Calculated properties

[GGA-PBEsol] Au3Ba2MgZn4 (No. 115), neutral native Ba interstitial, 30-atom simulation cell, with respect to the elemental phases: defect formation energy = 2.1 eV
[GGA-PBEsol] LuRhSn (No. 157), neutral Lu monovacancy, 27-site supercell: density of states within about 0.4 eV of the Fermi level = 0.577 states/eV per atom
[DFT-LDA] InSbTe2 (No. 160), Bi incorporated on the Te sublattice (site 1 of 2), on 1 of 14 sublattice sites (remark: doubtful: it includes the strain energy of another functional's geometry): substitution energy = 0.2 eV
[SCAN] LiNa2S4Ta (No. 111), neutral Li monovacancy, 32-site supercell: net spin moment of the cell = 1 μB, largest spin moment on one atom = 0.138 μB
[HISS] Mg6Pd2Zn (No. 164), (11-20) facet, 6.9 Å thick film: work function = 3.9 eV
[HSE03] Ca2GeNi2, slab model of the (100) surface, thickness ≈ 9 Å, indices referred to the ordered cell, Li substituted for the outermost Ca: theoretical band gap = 0.0 eV
[N12] AgAu4Ca2In6Y4Zn (No. 44): volume = 22 Å³/atom
[HSE06@PBE] Al2As3Ga (No. 156), (11-20) facet, 4.0 Å thick film: electron affinity = 3.4 eV
[DFT-LDA] Al8In (No. 139), (100) facet, 13.2 Å thick film: work function = 4.2 eV
[GGA-PBEsol] Fe3Hf2Sn (No. 194), (10-10) facet, 13.1 Å thick film: work function = 4.0 eV
[r²SCAN] MoNTa (No. 160), (11-20) facet, 7.4 Å thick film: mean distance to the nearest neighbour = 2.067 Å, distance between the film's outermost nuclei = 5.990 Å, shortest distance between two atoms = 1.967 Å
[BEEF-vdW] As3Mo3Rb2 (No. 187): density of states within about 0.4 eV of the Fermi level = 0.567 states/eV per atom
[vdW-DF] AlAs4Ga7P4 (No. 160) (remark: doubtful: it includes the strain energy of another functional's geometry): energy of formation = -0.4 eV/atom
[N12-SX] Ga2PoSe4 (No. 87), (100) facet, 11.3 Å thick film: theoretical smallest direct gap = 2.040 eV
[HISS] ClMnO3Sr2 (No. 129), (100) facet, 7.7 Å thick film: largest spin moment on one atom = 3.499 μB
[r2SCAN+SOC] AuCuHfIn (No. 216), (110) facet, 9.2 Å thick film: density of states within about 0.2 eV of the Fermi level = 0.439 states/eV per atom
[BEEF-vdW] CsCl-type RuSi, Pd incorporated on the Ru sublattice, on 1 of 16 sublattice sites: density of states within about 0.4 eV of the Fermi level = 0.301 states/eV per atom
[r²SCAN] AuCuSn2 (No. 148), (11-20) facet, 7.3 Å thick film: surface energy = 0.8 J/m2
[HSE] AlAsGaSb (No. 26), (010) facet, 21.6 Å thick film: electron affinity = 4.1 eV
[DFT-LDA] MgNOSc (No. 123), Y incorporated on the Sc sublattice, on 1 of 8 sublattice sites (remark: doubtful: it includes the strain energy of another functional's geometry): substitution energy = 1.1 eV
[GGA-PBEsol] CuO2SSr2 (No. 71): energy of formation = -1.7 eV/atom
[r²SCAN] Zr4NbCN4 (R-3m): lattice constant a = 3.245 Å, lattice constant c = 39.43 Å
[r2SCAN+SOC] Ge3Si5Ta2Ti6 (No. 6), Mo incorporated on the Ta sublattice (next to 3 Ge, 5 Si, 2 Ta and 2 Ti), on 1 of 4 sublattice sites (remark: doubtful: it includes the strain energy of another functional's geometry): substitution energy = 0.4 eV
[r²SCAN] O4WZn, slab model of the (001) surface, thickness ≈ 8 Å, indexed as {101} in the underlying tetragonal cell, S substituted for the outermost O: theoretical smallest direct gap = 1.487 eV